Calculated properties

Within r2SCAN, Ce₂NiO₂Se₂ [P4̄m2] is found to have an orbital-resolved DOS at E_F for Ce 5d (eV⁻¹ per Ce atom) of 0.064, an orbital-resolved DOS at E_F for Ce 4f (eV⁻¹ per Ce atom) of 2.05, an orbital-resolved DOS at E_F for Ni 3d (eV⁻¹ per Ni atom) of 0.56, an orbital-resolved DOS at E_F for O 2p (eV⁻¹ per O atom) of 0.035 and an orbital-resolved DOS at E_F for Se 4p (eV⁻¹ per Se atom) of 0.19.

HgBHS [R3m] was studied in r²SCAN+rVV10, where its 5d orbital population per Hg atom (occupied states) equals 10, its VBM-referenced center of mass of the occupied Hg 5d partial DOS equals -6.89 eV, its 2p orbital population per B atom (occupied states) equals 2.2, its VBM-referenced center of mass of the occupied B 2p partial DOS equals -7.18 eV, its 1s orbital population per H atom (occupied states) equals 0.9 and its VBM-referenced center of mass of the occupied H 1s partial DOS equals -6.74 eV.

Within r²SCAN+rVV10, SrSn₂GeBr₈ [P2/m] is found to have a mean Bader charge on strontium atoms of 1.59 e, a mean Bader charge on tin atoms of 1.22 e, a mean Bader charge on germanium atoms of 1.03 e and a mean Bader charge on bromine atoms of -0.63 e.

Within HSE06, C16H15IN2 [P-1] is found to have a calculated E_g of 2.4 eV.

Ag₄BiP₁₀ (silver bismuth phosphide) [R3m] was studied in r2SCAN, where its mean atomic volume equals 21 A^3/atom.

Within HSE06, C₁₈H₂₆F₁₂HgN₂P₂S₂ [P1̄] is found to have a calculated E_g of 3.8 eV.

Y₂MgCrO₆ (yttrium magnesium chromium oxide) [P1̄] was studied in r²SCAN+U, where its formation energy equals -3.2 eV per atom.

Within r²SCAN+rVV10, C16H16N2O [P-1] is found to have an avg. Bader vol. (C) of 10.1 Å^3, an avg. Bader vol. (H) of 6.4 Å^3, an avg. Bader vol. (O) of 16.0 Å^3 and an avg. Bader vol. (N) of 10.0 Å^3.